SevenNet-l3i5 (machine-learned potential) predicts that rocksalt CaO ((111) in-plane biaxial strain of -1.6%) has a ΔE vs. the undeformed cell of 5.058 meV per atom and a half-trace of the in-plane stress tensor (compression negative) of -3.635 GPa. PBEsol predicts that ZnMnSe2 [R-3m] (remark: not the ground state) has an electronic density of states near the Fermi level (within about 0.2 eV) of 0.412 states/eV per atom, an average vF of 3.345 10⁵ m/s, a near-EF spin polarization of 3.41 %, a VRH shear modulus G of 32.89 GPa, a modulus of elasticity (Hill average) of 84.87 GPa and an elastic stiffness c11 of 103.3 GPa. r2SCAN predicts that CuLi5O4 [C2/m] ((100) in-plane biaxial strain of -1.5%) has a ΔE vs. the undeformed cell of 2.284 meV per atom and a half-trace of the in-plane stress tensor (compression negative) of -2.647 GPa. HSEsol gives LaSbAs [P-6m2] a computed energy gap of 0.00 eV. HSE06 predicts that Al2Ag2SSe3 [C2] has a computed energy gap of 2.51 eV. r2SCAN predicts that RuSr2N2 [I4/mmm] has a volume of 19.3 Å³/atom. HSE06 predicts that SnCd2GeN4 [I-4] has a computed lowest direct bandgap of 1.275 eV, a mh* (harmonic average over directions) of 0.319 m_0, a VRH shear modulus G of 65.08 GPa, a modulus of elasticity (Hill average) of 170.5 GPa, an elastic stiffness c11 of 212.2 GPa and an elastic stiffness c12 of 117.3 GPa. PBEsol+D3(BJ) gives YTeF [P63mc] (remark: without LO-TO splitting) a highest-frequency Γ mode without LO–TO splitting of 290 1/cm. PBEsol predicts that Ca4TeSBr2 [P2/m] has a volume of 26.3 Å³/atom. PET-OMAD-S (machine-learned potential) predicts that GaCu2BSe4 [I-4] has a transverse acoustic velocity vT in polycrystalline form of 2.495 km/s and a Debye temperature ΘD from the average sound velocity of 311.5 K. LAK gives NbTi3CN3 [Pmm2] (remark: doubtful: it includes the strain energy of another functional's geometry) an E_f of -1.48 eV per atom. r2SCAN+rVV10+SOC predicts that Au2PSe4 [I-42m] has a volume of 24.4 Å³/atom.